transition-state theory on rev-vdW-DF2//r2SCAN+rVV10 (no better than guessing on published processes) gives the initial uptake of bis(ethylcyclopentadienyl)ruthenium after the inhibitor C6H6 (100 Pa; a layer with a one-molecule gap in each cell wherever it stays) on bare Ru(0001) versus amorphous Si3N4 with 4.3 NH2 and 4.3 NH per nm² (precursor pressure of 10 Pa) (remark: this method missed its lab check on sticking probabilities; first steps on ideal surfaces, not a film's selectivity; one patch of a glass that a learned potential made; the slab has a lower form; this approach missed its lab check on selectivity; uptake on Ru(0001) is rough; uptake on Si3N4 is rough) a log10 of the uptake rate on Ru(0001) over that on Si3N4 (150 °C) of 18.7.